First-principles data

According to harmonic transition-state theory on r2SCAN+rVV10//rev-vdW-DF2, the surface reaction CF3C(O)CC(CF)O_ads → CF3C(O)CCO_ads + CF_ads over Rh(100) (remark: the same calculation in rev-vdW-DF2 missed its lab check on barriers) has a log10(k1/s⁻¹), forward step, T = 200 °C of 4.5, a log10(k1/s⁻¹), forward step, T = 300 °C of 6.2, a log10(k1/s⁻¹), forward step, T = 400 °C of 7.3 and a log10(k_rev/s⁻¹) at 300 °C, per site at unit coverages of -0.2.